At the r²SCAN level, LaMg₂Pd₄Al (space group R-3m, no. 166) shows a mean interband ε″ (800–2500 nm) of 50. According to r²SCAN, Ag₃Au₈Zn₂ (space group Cmmm, no. 65) has a mean interband ε″ (800–2500 nm) of 42. At the r²SCAN+rVV10 level, Cu₂As₂Se₅ (space group C2/m, no. 12) shows a mean interband ε″ (800–2500 nm) of 8.8. According to r²SCAN, La2Ni5Si4 (space group Fmmm) has a mean interband ε″ (800–2500 nm) of 23. At the r²SCAN level, MgPd₂Ag (space group P4/mmm, no. 123) shows a mean interband ε″ (800–2500 nm) of 12. According to r²SCAN, CaNiGeSi (space group Cmcm, no. 63) has a mean interband ε″ (800–2500 nm) of 21. According to r²SCAN, LaMgNiSn₂ (space group P4/nmm, no. 129) has a mean interband ε″ (800–2500 nm) of 23. According to r²SCAN, Y₂Pt₅Ga (space group I4mm, no. 107) has a mean interband ε″ (800–2500 nm) of 39. At the r²SCAN level, Zr₄ZnAlN₂ (space group P-6m2, no. 187) shows a mean interband ε″ (800–2500 nm) of 36. At the r²SCAN level, YTi2Pt9 (space group P4/mmm) shows a mean interband ε″ (800–2500 nm) of 31. At the r²SCAN+rVV10 level, Ba₂CaPt₄Bi₃ (space group P-4m2, no. 115) shows a mean interband ε″ (800–2500 nm) of 25. At the r²SCAN level, YRuIrP₂ (space group I-4m2, no. 119) shows a mean interband ε″ (800–2500 nm) of 23.